First-principles data

TM gives CuHg2AlSe4 (I-42m) (remark: doubtful: the gap is so narrow that the bands may be crossed or inverted) a calculated band gap of 0.1 eV.
PBEsol gives Cs₂SrF₄ (I4/mmm) ((001) biaxial strain, ε = -1%) a mean atomic volume of 23 Å³ per atom.
r²SCAN+D4 predicts that CaMgZn₂In (I4̄m2) (same cell size and shape as CaMgZn₂Al) has a calculated band gap of 0.0 eV.
HSE06 predicts that Nb₂Al (P6₃/mmc) has a ΔH_f of -0.3 eV per atom.
r2SCAN predicts that CaNi₄O₈ (R3̄m) ((0001) biaxial strain, ε = +1%) has a mean atomic volume of 12 Å³ per atom.
SevenNet-l3i5 (machine-learned potential) predicts that InAl₃P₃As (Pmm2) ((001) biaxial strain, ε = +1.5%) has a mean atomic volume of 23 Å³ per atom.
TPSSh predicts that Pb2TiSnO6 (P4mm) has a calculated direct band gap of 2.881 eV.
PBEsol predicts that GaAl4N2P3 (I-4m2) (-1.2% biaxial strain in the (001) plane) has a lowest Γ-point phonon frequency excluding acoustic modes (imaginary reported as negative) of 82.19 cm^-1.
r2SCAN gives SnPb₂SSeTe (Amm2) a directionally averaged hole effective mass (harmonic mean) of 0.330 mₑ.
r2SCAN gives B27 titanium monosilicide a total EPC strength λ of 0.120 and an average distance an electron travels between collisions at room temperature of 15.70 nm.
r2SCAN gives LaNi₂Ga₂ (I4/mmm) a ΔH_f of -0.5 eV per atom.
SG4 gives LaBiGa₂O₆ (R3) a mean atomic volume of 12 Å³ per atom.